the reaction Ni(CH2CHCH2)(Cp)* → Ni(Cp)* + CH2CHCH2* on Ni/Si-terminated NiSi(111) precovered with 4.3 I per nm², 1.16 nm² cell; harmonic transition-state theory on rev-vdW-DF2 (remark: this method missed its lab check on clean surfaces' barriers; the layer rearranges into a higher form than its reference, and a lower one may exist; may be too fast, as any rise to the separated fragments isn't counted); base-10 logarithm of the forward reaction rate constant in s⁻¹ at 200 °C 1.2; base-10 logarithm of the forward reaction rate constant in s⁻¹ at 300 °C 3.3; base-10 logarithm of the forward reaction rate constant in s⁻¹ at 400 °C 4.8
OsAl in Pm-3m, free-standing 1.47 nm diameter [100] nanowire, 38 atoms per repeat, as Al19Os19; PBEsol on rescaled r2SCAN geometries (remark: this method missed its lab check on elements' work functions); electron work function 4.68 eV
polar Pca2₁ ZrO<sub>2</sub> containing Pr on 6.25% of cation sites together with compensating O-site vacancies on 1.56% of O sites, cell relaxed to zero stress, single Zr<sub>30</sub>Pr<sub>2</sub>O<sub>63</sub> SQS, lowest-energy polarization inversion path found with no imposed uniformity, 32 f.u.; r2SCAN+rVV10 (remark: not checked against measurements); ferroelectric switching barrier 29.2 meV per formula unit
bare Ir(111), ordered monolayer of the phosphonic acid C12H11O3P (R-PO(OH)2 → RPO3H* + ½ H2, R = biphenyl-4-yl), 5.24 molecules per nm², 2 per cell; rev-vdW-DF2 (remark: this kind of calculation missed its lab check; such changes were mostly too negative); work function shift ΔΦ on coating -3.28 eV
bare, unpassivated (-111) surface of the monoclinic polymorph of HfO<sub>2</sub>, surface Hf atom (bonded to 6 O, and to Cl of the adsorbate; 1.3 Å below the adsorbate-free surface's top heavy atom; one of 3 alike) beside reacted SOCl2 (split into ClOS (on Hf and O) and Cl (on Hf)), areal coverage of 0.76 per square nanometer; r2SCAN ΔSCF on r2SCAN+rVV10 geometries (remark: its lab check passed, but had no case like this; other products may be lower; less sure for a transition metal in a compound); XPS chemical shift of Hf 4f7/2 from the substrate component 0.11 eV; initial-state component of the Hf 4f7/2 binding energy shift with respect to the substrate line 0.09 eV; final-state (screening) contribution to the Hf 4f7/2 binding energy shift from the substrate line 0.02 eV
amorphous-phase InGaZnO<sub>4</sub>, reaction In-O + NH3 → In-NH2 + H-O of one molecule with one In-O bond, at one 2.19 Å bond picked as typical, with the attacked In bonded to 6 O, and the leaving O to 4 In at angles of 108°, 112° and 139° to the bond, with the molecule beside it, before it reacts; r2SCAN+rVV10 (remark: a learned potential made the glass); separation between the In under attack and the departing O 2.30 Å; In–N distance (attacked atom to the molecule's N) 2.30 Å; d(N_molecule–H_transferred) 1.03 Å; distance d(O–H) between the leaving and transferred atoms 2.85 Å
reaction Mo(N(CH3)2)4* → Mo(CH3NCH2)(N(CH3)2)3* + H* on Si-terminated Mo5Si3(110); r2SCAN+rVV10//rev-vdW-DF2 (remark: the same calculation in rev-vdW-DF2 missed its lab check); forward activation barrier from the adsorbed reactant 1.07 eV; E<sub>TS</sub> − E(gas-phase reactant) -1.65 eV
Ga-N bond-breaking step in wet etching of GaN (modeled by the GaF<sub>2</sub>(H<sub>2</sub>O)-NHGa(OH)<sub>2</sub>(H<sub>2</sub>O) cluster) by liquid water, 3 extra explicit H2O, pure water, hydrolysis reaction; r2SCAN-D4/SMD//B3LYP-D4 (remark: this method missed its lab check; the change with temperature is unreliable; the metal has fewer neighbors than in many solids, so may react far more easily than its film; the metal may hold too few waters; ωB97M-V's barriers on metals are below measured ones; forms with a further bridge, which can be much lower, were left out); log10 of the pseudo-first-order Eyring rate constant per bond in s⁻¹ at 80 °C in pure water 4.2; log10 of the pseudo-first-order Eyring rate constant per bond in s⁻¹ at 160 °C in pure water 5.4
α-cristobalite SiO2(101) with 4.9 single silanols per nm², reaction O-AlMe2* + H2O2 → O-AlMe(OMe)* + H2O (oxidant's insertion; following O-H* + AlMe3 → O-AlMe2* + CH4; the grafted Al is bonded to one O and one OH of the surface), 1.63 nm² cell; HSE06-D3(BJ)//r2SCAN+rVV10 with a ωB97M-V cluster correction (remark: not checked against measurements; a lower path may exist); overall barrier height including desorption, max(E<sub>j</sub> − E<sub>i</sub>) over all states i and later states j 1.15 eV
diffusion of subsurface F toward the Co/Si-terminated CoSi<sub>2</sub>(110) surface, weakest-bound of 8 F adatoms per supercell (9.9 atoms/nm²), from its preferred site 2.15 to 4.3 Å below the surface to its preferred subsurface site in the top 2.15 Å, others still adsorbed; r2SCAN+rVV10 + harmonic transition-state theory on rescaled rev-vdW-DF2 geometries and vibrations (remark: not checked against measurements; the shallow and deep sites lie at nearly one depth; the layer reconstructs the surface, and other reconstructions may be lower; a host atom moved far off its site); log₁₀(k/s⁻¹) at 200 °C 3.7; log₁₀(k/s⁻¹) at 300 °C 5.3; log₁₀(k/s⁻¹) at 400 °C 6.4
cubic PtAl<sub>2</sub> in Fm-3m, no. 225; PBEsol on rescaled r2SCAN geometries (remark: not checked against measurements); bulk Sharvin conductance per unit area in the [011] direction at 300 K 0.890 ×10¹⁵ S/m²
Mo(C<sub>6</sub>H<sub>6</sub>)<sub>2</sub> on NH/Mo(321) at a precoverage of 10.8 NH/nm², simulation cell of 1.67 nm² in the surface plane; rev-vdW-DF2 (remark: an adsorbed state may be short-lived; it may split as it lands); longest intra-adsorbate Mo-C bond length 2.28 Å; intra-adsorbate C–C bond length 1.42 Å
clean hexagonal La<sub>2</sub>O<sub>3</sub>(0001), ordered monolayer of the thiol C6H6S (R-SH → RS* + H*, R = phenyl, H* on a surface anion), areal density 2.99 nm⁻², 2-molecule supercell; r2SCAN+rVV10 on rev-vdW-DF2 geometries (remark: not checked against measurements; includes a rearrangement of the surface); average reaction energy per adsorbate (uncoated surface and gas as reference, negative = favourable) -1.81 eV
clean aluminum (111) surface, ordered monolayer of the thiol C7H8S (R-SH → RS* + ½ H2, R = benzyl); BEEF-vdW on rev-vdW-DF2 geometries (remark: not checked against measurements; a thicker slab binds a little more weakly; a small difference, which magnifies errors); grafting energy per additional molecule between grafting densities of 3.63 and 4.15 nm⁻² (negative = favourable) -1.2 eV; grafting energy per additional molecule between grafting densities of 4.15 and 4.84 nm⁻² (negative = favourable) -0.5 eV
reaction AlH<sub>3</sub>(N(CH<sub>3</sub>)<sub>3</sub>)* → AlH<sub>3</sub>* + N(CH<sub>3</sub>)<sub>3</sub>* on Rh(111) precovered with 9.9 F per nm², simulation cell of 1.01 nm² in the surface plane; optB88-vdW//rev-vdW-DF2 (remark: the same calculation in rev-vdW-DF2 missed its lab check on clean surfaces' barriers; any barrier to entering the layer is left out); E<sub>TS</sub> − E(gas-phase reactant) -1.22 eV
amorphous oxide of In and Zn in the atomic ratio 1:2, O atom (bonded to 1 In and 3 Zn; 3.36 Å from the defect) at an O vacancy with one H 2.9 Å away (charge -1; as H on metal; the missing O was bonded to 4 Zn; the metals nearest to the vacant site are Zn at 1.5 Å, Zn at 1.6 Å, Zn at 1.8 Å, Zn at 2.3 Å and Zn at 3.2 Å); LAK on r2SCAN geometries (remark: such values missed their lab check; a learned potential made the glass; it may ionize in a larger cell; metals trap two of the electrons, and in HSE06 such forms are almost never as stable as charge +1); ¹⁷O quadrupole coupling constant (C_Q) -1.25 MHz